DFT results

compound & space group & system & functional & remark & result \\
\hline
SiH2(CH2CH3)(N(CH3)2) + Zn(C2H5)2 → SiH(CH2CH3)2(N(CH3)2) + ZnH(C2H5) (gas phase, ligand exchange) & - & - & PBE0-D3(BJ)//ωB97X-D3(BJ) & not checked against measurements & activation enthalpy at 298 K (from separated reactants, singlet path) 70.6 kJ/mol \\
In-Zn-O in the amorphous phase (In:Zn at. ratio 2:1) & - & In atom (bonded to 5 O; to 6 O without the defect; 2.37 Å from the defect) at an O vacancy (charge +2; the missing O was bonded to 4 In; nearest metals In at 2.4 Å, In at 2.4 Å, In at 2.7 Å, In at 2.9 Å and Zn at 3.6 Å) & r2SCAN & not checked against measurements; a learned potential made the glass; without the cell's charged background, about 0.2 eV higher per unit of positive charge; with the core hole its sign may differ & initial-state In 1s binding-energy shift (relative to its element's mean in the defect-free film) 0.33 eV; initial-state In 1s binding-energy shift (relative to the same atom without the defect) 0.30 eV \\
the reaction Al(CH3CH(CH2)CH3)(acac)* → Al(acac)* + CH3CH(CH2)CH3* on Al/Ru-terminated RuAl(110) & - & acac: acetylacetonate & harmonic transition-state theory on r2SCAN+rVV10//rev-vdW-DF2 & the same calculation in rev-vdW-DF2 missed its lab check on barriers; the slab's lower magnetic state isn't used & log10 of the forward rate constant in s⁻¹ (200 °C) 1.5; log10 of the forward rate constant in s⁻¹ (300 °C) 3.8; log10 of the forward rate constant in s⁻¹ (400 °C) 5.4; log10 of the backward rate constant in s⁻¹ (300 °C, per site at unit coverages) 4.1 \\
C-type yttrium(III) oxide & - & hydrogen–vacancy defect pair (H_i–V_O), charge state -1, C1 symmetry & PBEsol at r2SCAN's lattice & - & mean distance from H to 4 Y neighbours (for the defect's H) 2.300 Å \\
Ru(acac)2(CO)2* → Ru(acac)(CO)2* + acac* on Ru(0001)/O (7.5 O per nm²) & - & 1.59 nm² cell, acac: acetylacetonate & harmonic transition-state theory on RPBE//rev-vdW-DF2 & only an estimate, as no saddle converged; may be too fast, as any rise to the separated fragments isn't counted; the reactant is unbound in this method, so this means little & log10 of the forward rate constant in s⁻¹ (200 °C) 6.0; log10 of the forward rate constant in s⁻¹ (300 °C) 7.4; log10 of the forward rate constant in s⁻¹ (400 °C) 8.4 \\
reaction Mo(CH2CHCH2)Cp(CO)2* + H* → Mo(CH2CHCH2)(CO)2* + CpH* on Mo(321) & - & - & optB88-vdW//rev-vdW-DF2 & the same calculation in rev-vdW-DF2 missed its lab check; an adsorbate's ring lies on the surface, and has nearly left its metal; the barrier may be far too high, as the path may not begin at the reactant's lowest pose; only an estimate, as no saddle converged & activation barrier from the separately adsorbed reactants 1.29 eV \\
formation of [Hf(C6H12NO3)(OH)(H2O)2] from [Hf(OH)4(H2O)2] and C6H15NO3 in aqueous solution with release of 3 H2O & - & ligand, in any protonation state: triethanolamine & ωB97M-V/SMD//B3LYP-D4 with 12 explicit outer waters & not checked against measurements, and ωB97M-V/SMD's mean absolute error on binding constants is 2.5 log units & log10 of the equilibrium constant at 25 °C 8.5; standard Gibbs energy of reaction at 25 °C -48.5 kJ/mol \\
monoclinic HfO2 & P21/c & Nb on Hf's site next to Zr on Hf's site, charge -1, spin 1, about C1 symmetry, nucleus: Zr with 7 O at 1.99 to 2.28 Å, part of the defect, 3.92 Å from the atom with the most spin & HSE06 & hardly checked against measurements for such a metal; the isotropic part is numerically unsure by about 3 MHz; the isotropic part lacks core polarization & isotropic ⁹¹Zr hyperfine coupling a 1.46 MHz \\
niobium (110) surface, bare before adsorption, with 3.3 × 10¹⁴ Br atoms/cm² adsorbed & - & reaction 1/2 Br2(g) → Br(surface), 0.92 nm² surface cell & RPBE//r2SCAN+rVV10 & r2SCAN+rVV10 missed its lab check & mean reaction energy (from zero up to this coverage) -2.76 eV; mean reaction energy (from 1.1 per nm² up to this coverage) -2.77 eV \\
amorphous indium gallium zinc oxide with an atomic ratio of In:Ga:Zn = 3:1:1 & - & O atom (neighbours Zn at 1.94 Å (which has 4 O), Zn at 1.96 Å (4 O), In at 2.09 Å (6 O), In at 2.29 Å (5 O)), quenched sample no. 6, free of defects, convolved with a 1 eV broadening function, energies calibrated on the observed peak of ZnO & r2SCAN with a full core hole & not checked against measurements; a learned potential made the glass & peak cross-section of the O K-edge absorption (1st of 4 peaks) 1.05 Mb; peak cross-section of the O K-edge absorption (2nd of 4 peaks) 0.74 Mb; peak cross-section of the O K-edge absorption (3rd of 4 peaks) 0.45 Mb; peak cross-section of the O K-edge absorption (4th of 4 peaks) 0.45 Mb \\
cubic SiC (3C, F-43m) with 3.12% of the silicon atoms replaced by titanium (1.5×10²¹ cm⁻³) & - & periodically repeated neutral dopants, lattice constants fixed at the undoped r2SCAN values, no SOC & TASK on r2SCAN geometries & not checked against measurements & mean energy of the Ti d level in the conduction band (above the valence band edge) 3.55 eV; bottom of the Ti d level in the conduction band (above the valence band edge) 2.79 eV; top of the Ti d level in the conduction band (above the valence band edge) 4.61 eV; filling of the Ti d level in the conduction band 0.0 %; share on Ti of the Ti d level in the conduction band 60 % \\
quartz (silicon dioxide) & P3221 & vacancy–zirconium defect pair (V_Si–Zr_Si), μ_tot(q = 0) = 0 μB, μ_tot(q = -1) = 1 μB & HSE06 & - & mass-weighted displacement ΔQ between the charge states (0/-1) 9.52 amu^½ Å; largest displacement of an atom between the charge states (0/-1) 1.33 Å \\
α-Al2O3 & R-3c & Bi on Al's site, charge -1, spin 1/2, about C3 symmetry, nucleus: O with 4 Al at 1.88 to 2.00 Å, 2.95 Å from the atom with the most spin, mean of 3 alike & HSE06 & - & isotropic ¹⁷O hyperfine coupling a -54.2 MHz; axial ¹⁷O hyperfine coupling b (A∥ = a + 2b) -5.31 MHz; quadrupole coupling eQVzz/h of ¹⁷O 2.32 MHz; field-gradient asymmetry η 0.38; net spin on the atom (in its Voronoi cell) 0.059 electrons; net s spin on the atom (in its PAW sphere) 0.006 electrons \\
polar Pca2₁ phase of HfO2 with 6.25 cat.% Sn & - & (111)-oriented film at -2% epitaxial strain, biaxial, one Hf30Sn2O64 special quasirandom structure, uniform switching through the t-phase & r2SCAN & not checked against measurements & energy of the reversed state relative to the start, with the dopants left in place -3.2 meV per formula unit; spontaneous polarization (half the charge switched along c) 54.7 μC/cm² \\
bare Cu(110) & - & ordered monolayer of the carboxylic acid C5H10O2 (R-COOH → RCOO* + ½ H2, R = butyl), 4.46 molecules per nm², 2 per cell & rev-vdW-DF2 & not checked against measurements; a thicker slab binds a little more weakly & reaction energy per molecule (from the uncoated surface and the gas, negative if favourable) -1.43 eV; reaction energy per area (from the uncoated surface and the gas, negative if favourable) -6.4 eV/nm² \\
wurtzite gallium(III) nitride & P63mc & zinc–boron defect pair (Zn_Ga–B_Ga), charge 0, spin 1/2, about C1 symmetry, nucleus: B with 3 N at 1.49 to 1.55 Å, part of the defect, 2.78 Å from the atom with the most spin & r2SCAN on HSE06 geometries & - & quadrupole coupling eQVzz/h of ¹¹B 3.57 MHz; net spin on the atom (in its Voronoi cell) -0.004 electrons \\